| formula | system | theory | remark | result |
|---|---|---|---|---|
| bare (010) surface of NiSi (space group Pnma, b < a and b < c) | surface Ni atom (bonded to 4 Si, and to S of the adsorbate; 0.1 Å above the adsorbate-free surface's top heavy atom) beside intact adsorbed COS, adsorbed at a surface density of 0.89 × 10¹⁴ per cm² | r²SCAN ΔSCF on r²SCAN+rVV10 geometries | its lab check passed, but had no case like this; the thin slab distorts; the surface is metastable, as it has a lower form; its calibration, in a metal, may not carry over | Ni 2p3/2 binding energy (referenced to the Fermi level, calibrated to one measured line) 852.95 eV |
| bare NiAl(110) | surface Ni atom (bonded to 6 Al and 4 Ni, and to Hf of the adsorbate; 0.1 Å below the adsorbate-free surface's top heavy atom) beside intact adsorbed Hf(NMe2)4, coverage 1.08 per nm² | r²SCAN ΔSCF on r²SCAN+rVV10 geometries | its lab check passed, but had no case like this | Ni 2p3/2 binding energy (referenced to the Fermi level, calibrated to one measured line) 853.04 eV; Ni 2p3/2 chemical shift referenced to the substrate's own Ni 2p3/2 line 0.17 eV; initial-state Ni 2p3/2 chemical shift referenced to the substrate signal 0.14 eV; screening component of the substrate-referenced nickel 2p3/2 binding-energy shift 0.03 eV |